Simulation summary

compound & symmetry & system & method & remark & result \\
\hline
CH₂CHCH₂/Mo(111) & - & 1.2 nm² cell & rev-vdW-DF2 & - & work function at an adsorbate density of 3.3 nm⁻² 3.53 eV; average Bader charge per adsorbate at a coverage of 3.3 nm⁻² -0.93 e; work function at an adsorbate density of 4.2 nm⁻² 3.60 eV; average Bader charge per adsorbate at a coverage of 4.2 nm⁻² -0.87 e; work function at an adsorbate density of 5.0 nm⁻² 3.49 eV; average Bader charge per adsorbate at a coverage of 5.0 nm⁻² -0.79 e \\
W(110) surface carrying 7.1 adsorbed fluorine atoms per nm², with no termination before adsorption & - & 0.85 nm² cell & rev-vdW-DF2//r2SCAN+rVV10 & r2SCAN+rVV10 missed its lab check on level shifts & φ 5.34 eV; ΔWF vs. unmodified surface 0.34 eV \\
RhSi & P213 & free-standing 0.64 nm diameter [111] nanowire, 20 atoms per repeat, as Rh10Si10 & PBEsol on rescaled r2SCAN geometries & this method missed its lab check on elements' work functions; counted from a Fermi level inside its gap & electron work function 4.53 eV \\
H-covered Ir(211) surface (atomic H adlayer) & - & 1.09 nm² cell & rev-vdW-DF2 & - & work function at an adsorbate density of 0.9 nm⁻² 5.58 eV; average Bader charge per adsorbate at a coverage of 0.9 nm⁻² -0.16 e; work function at an adsorbate density of 5.5 nm⁻² 5.71 eV; average Bader charge per adsorbate at a coverage of 5.5 nm⁻² -0.14 e; work function at an adsorbate density of 9.1 nm⁻² 5.60 eV; average Bader charge per adsorbate at a coverage of 9.1 nm⁻² -0.12 e \\